Calculated properties

gaseous Ru(CO)(PF3)⁻, doublet, anion of: carbonyl(trifluorophosphine)ruthenium | ωB97X-D3(BJ) | ZPE: 0.465 eV | lowest normal-mode frequency (harmonic): 20 1/cm | ω_max (harmonic): 1922 1/cm
titanium-doped HfO2, monoclinic P21/c polymorph, 6.25% cation-site doping, lattice-matched to the polar phase's (001) plane under 0% biaxial strain, own minimum-energy orientation, cation disorder from a single Hf30Ti2O64 SQS | r²SCAN+rVV10 | monoclinic angle β: 98.7 deg | average volume per cation: 33.72 Å3 | σin-plane, mean (+ tensile, − compressive): -0.3 GPa
an isolated pair of neutral P and Rh atoms, lowest electronic state found | scalar-relativistic r²SCAN | ΔE from the lowest to the next-lowest electronic configuration found at R = 0.25 Å: 0.02 eV | ΔE from the lowest to the next-lowest electronic configuration found at R = 0.3 Å: 0.24 eV | ΔE from the lowest to the next-lowest electronic configuration found at R = 0.35 Å: 0.40 eV | ΔE from the lowest to the next-lowest electronic configuration found at R = 0.4 Å: 0.61 eV | ΔE from the lowest to the next-lowest electronic configuration found at R = 0.45 Å: 0.15 eV | ΔE from the lowest to the next-lowest electronic configuration found at R = 0.5 Å: 0.79 eV
the gas-phase reaction Si(OEt)4 + H2S → Si(OEt)3(SH) + EtOH | ωB97M(2)//PBE0-D3(BJ) (remark: not checked against measurements; the barrier from the reactants' complex may be much higher) | single-step enthalpy barrier at 298 K from separated reactants: 124.9 kJ/mol
Cd-doped InAs (F-43m, 6.25% of In sites substituted, 1.1×10²¹ cm⁻³), regular array of uncharged dopant atoms, r2SCAN+rVV10-optimized cell of the undoped host, spin-orbit effects omitted | LAK on r²SCAN geometries (remark: the same calculation in HSE06 missed its lab check) | band-filling shift of the absorption edge for as many holes in the rigid bands of the dopant-free host: 0.534 eV | optical hole mass with EF shifted rigidly in the undoped host bands to give the same hole count: 0.516 m_e | unscreened plasma energy of the undoped host in the rigid-band approximation at the same hole concentration: 1.72 eV
bare Mo(110), reaction [C4H9S]* + Ru(EtCp)2 → EtCp* + [C4H9S]Ru(EtCp) (Ru(EtCp)2 = bis(ethylcyclopentadienyl)ruthenium) at a full inhibitor layer of butanethiol (bound by BuSH → C4H9S* + ½ H2; 5.9 per nm²), less one molecule per cell,, 1.54 nm² cell, gas at 10 Pa | transition-state theory on r²SCAN+rVV10 (remark: not checked against measurements; a structure isn't fully relaxed; from a constrained structure, not a true saddle; the final products' energy is unknown; with estimated vibrations) | base-10 logarithm of the per-site net rate in s⁻¹ at 150 °C, assuming no competing reactions: -51.8 | base-10 logarithm of the per-site net rate in s⁻¹ at 250 °C, assuming no competing reactions: -42.2 | base-10 logarithm of the per-site net rate in s⁻¹ at 350 °C, assuming no competing reactions: -35.6
free-standing monolayer 1H-WSe2 with one Se vacancy in the upper face, in a periodic sheet of 80 atoms | r²SCAN+rVV10 | calculated gap between the filled and empty levels at Γ: 1.35 eV
N_O defect in amorphous InGaZnO4, parent site O, CN = 3: Ga 1.82 Å, In 2.10 Å, In 2.11 Å, Fermi level: CBM, references: ½N2, ½O2 | DD-PBE0 (remark: a learned potential made the glass; not checked against measurements, and a related check on crystals missed; a single hole may be bound too weakly; one site in one model) | charged-state formation energy (q = 0): 4.50 eV
amorphous SiO2 with 4.1 OH per nm², carrying the product of O-H* + MoOF4 → O-MoOF3* + HF, reaction MoOF3* + H2 → MoHOF2* + HF, surface cell area 1.45 nm² | r²SCAN+rVV10 (remark: one patch of a glass that a learned potential made; the slab has a lower form) | dTS(H–F) of the bond formed in the reaction: 1.21 Å | dTS(Mo–H) of the bond formed in the reaction: 1.88 Å | H-H distance at the transition state, for a bond that the reaction breaks: 0.94 Å | dTS(Mo–F) of the bond cleaved in the reaction: 2.15 Å | lower limit of the transition-state imaginary frequency: 688 1/cm | ZPE correction to the transition-state energy, relative to the separated reactants: 0.12 eV
amorphous Al2O3 with 7.2×10¹⁴ OH/cm², reaction MoCl5 → MoCl4* + Cl* at a full inhibitor layer of hexanethiol (bound by HexSH + OH* → C6H13S* + H2O; 4.5 per nm²), surface cell area 1.11 nm² | rev-vdW-DF2//r²SCAN+rVV10 (remark: not checked against measurements; a higher saddle may lie on the way; a surface atom is drawn up, over an unknown barrier; an unconfirmed saddle; one patch of a glass that a learned potential made; the slab has a lower form) | transition-state energy relative to the separated reactants: 1.29 eV | transition-state energy relative to the adsorbed state: 1.78 eV | shift of the transition-state energy by the inhibitor, inhibited less uninhibited surface, each at its best site: 2.70 eV
rock salt AlN with Ca on 8.33% of the cation sites and Ta on 4.17% of the cation sites, stress-free, one quasi-random Al42Ca4Ta2N48 cell | HSE06 on r²SCAN+rVV10 geometries (remark: this method missed its lab check) | calculated electronic band gap (counting any defect levels): 2.91 eV
N2_ads → 2 N_ads on Ir(111) (NH precoverage = 3.9 nm⁻²), supercell area of 1.03 nm² | harmonic transition-state theory on RPBE//rev-vdW-DF2 (remark: the layer rearranges into a lower form than its reference; the barrier may be far too high, as the path may not begin at the reactant's lowest pose; counts from the reactant's rearranged layer; the top may be too high, as its layer is in a higher form than the reactant's; the search may have missed a lower arrangement of the layer) | log10 of the rate constant of the forward reaction in s⁻¹ at 200 °C: -21.4 | log10 of the rate constant of the forward reaction in s⁻¹ at 300 °C: -15.6 | log10 of the rate constant of the forward reaction in s⁻¹ at 400 °C: -11.5 | log10 of the backward rate constant in site⁻¹ s⁻¹ at 300 °C and unit coverages: -7.6
L12 TiIr3 (No. 221), structure optimized with r2SCAN | GGA-PBEsol | Sharvin conductance per unit area through the (001) plane: 0.986 ×10¹⁵ S/m² | Sharvin conductance per unit area through the (110) plane: 0.953 ×10¹⁵ S/m² | Sharvin conductance per unit area through the (111) plane: 0.969 ×10¹⁵ S/m²
gas-phase electron-impact dissociative ionization e + CoS2 → CoS⁺ + S + 2e | B2GP-PLYP-D3(BJ)//ωB97X-D3(BJ) (remark: not checked against measurements; a ground state's spin is unsure) | thermochemical threshold at 0 K: 10.39 eV
the reaction Mo(N(CH3)2)3(NH3)* → Mo(N(CH3)2)3* + NH3* on Mo/N-terminated β-Mo2N(001) | harmonic transition-state theory on RPBE//rev-vdW-DF2 (remark: the program warned about an electronic state) | log10 of the backward rate constant in site⁻¹ s⁻¹ at 300 °C and unit coverages: -4.3
NbSi2 (No. 180) | PBEsol + defect scattering theory (remark: not checked against measurements; this defect holds the excess only above a site fraction of about 4e-16 at 400 °C) | residual resistivity per at.% excess Nb in the dilute limit, with Nb_Si antisite defects: 58.3 μΩ cm
amorphous mixed oxide of indium, gallium and zinc in the atomic proportions 1:3:2, Ga atom (neighbours O at 1.80, 1.83 and 1.90 Å; H at 1.72 Å; nearest metal Ga at 3.16 Å; 1.72 Å from the defect) at an O vacancy holding one H (charge +1; as H on metal; the missing O was bonded to 2 Ga and 1 Zn; nearest metals Ga at 1.9 Å, Zn at 1.9 Å, Ga at 2.4 Å, Ga at 3.7 Å and Zn at 3.9 Å) | LAK ΔSCF on r²SCAN geometries (remark: not checked against measurements; a learned potential made the glass; without the cell's charged background, about 0.2 eV higher per unit of positive charge) | core-electron binding energy shift ΔCEBE of Ga 2p from the Ga mean in the defect-free film: 0.15 eV
bare TiN(100) surface, reaction Mo(PhEt)2 → Mo(PhEt)* + PhEt* (Mo(PhEt)2 = bis(ethylbenzene)molybdenum) at a full inhibitor layer of trimethoxy(propyl)silane (bound by Si(nPr)(OMe)3 → SiC5H13O2* + CH3O*; 1.7 per nm²), less one molecule per cell,, 1.78 nm² supercell, gas pressure 10 Pa | transition-state theory on r²SCAN+rVV10 (remark: not checked against measurements; a by-product's leaving isn't counted; a spectator ligand has slipped on or left its metal; an unconfirmed saddle; its electronic state is in doubt; with estimated vibrations) | base-10 logarithm of the per-site net rate in s⁻¹ at 150 °C, assuming no competing reactions: -14.4 | base-10 logarithm of the per-site net rate in s⁻¹ at 250 °C, assuming no competing reactions: -12.0 | base-10 logarithm of the per-site net rate in s⁻¹ at 350 °C, assuming no competing reactions: -10.3
a free-standing (210) film of 5 cation layers cut from antipolar orthorhombic (Pbca) ZrO2, indexed on a 10.1 × 5.3 × 5.1 Å cell, bare | one-shot HSE06 on r²SCAN+rVV10 orbitals and geometries (remark: not checked against measurements; the k-mesh can miss a band edge) | electron affinity χ referenced to the bulk CBM on the side with the higher vacuum level: 1.54 eV | electron affinity χ of the lower-E_vac face, referenced to the bulk conduction band minimum: 1.44 eV
r-TiO2 (rutile phase), (101) film coherently strained to RhO2, space group P21/c | r²SCAN+rVV10 (remark: not checked against measurements) | mean titanium–ligand distance: 1.946 Å | shortest nearest-neighbour bond length at Ti sites: 1.937 Å | ECoN(Ti): 6 | maximum deviation of titanium from its ideal crystallographic position: 0.00 Å | maximum deviation of oxygen from its ideal crystallographic position: 0.05 Å
coincidence interface of tetragonal WSi2(110) with Ta-terminated WC-type TaN(0001), 4:9 coincidence cell, rotation angle 0.2°, TaN strained by 3.1% and 2.3% | r²SCAN (remark: an idealized interface) | r_min(Si–N) across the interface: 3.71 Å | r_min(Si–Ta) across the interface: 2.53 Å | r_min(W–N) across the interface: 3.86 Å | r_min(W–Ta) across the interface: 2.58 Å
single gas-phase pair of neutral In and Hf atoms, for the lowest-energy unrestricted determinant found | scalar-relativistic r²SCAN | ⟨S²⟩ at 0.4 Å: 3.76 | ⟨S²⟩ at 0.45 Å: 3.76 | ⟨S²⟩ at 0.5 Å: 3.76 | ⟨S²⟩ at 0.6 Å: 3.79 | ⟨S²⟩ at 0.7 Å: 3.77 | ⟨S²⟩ at 0.8 Å: 3.83
polar orthorhombic ZrO2 with Ti substituting for 6.25% of the cations, no applied stress, Zr30Ti2O64 quasirandom supercell (one configuration), homogeneous reversal via polar-spacer layer interchange | r²SCAN+rVV10 (remark: the band's highest image may be no saddle; another path to the same state is lower) | volume per cation site at the transition state: 36.38 Å3 | calculated electronic band gap (at the transition state): 3.95 eV
gas-phase dissociation InMeF2⁺ → InF2 + CH3⁺ | ωB97M-V//ωB97X-D3(BJ) (remark: not checked against measurements) | D(0 K): 1.95 eV